Computed values

| Compound | Space group | System | Theory | Longitudinal elastic modulus (AMSET input) [GPa] |
|---|---|---|---|---|
| AgZnGaS3 | C222 | temperature: 300, carriers: holes, doping: 19 | DFT-r2SCAN | 105 |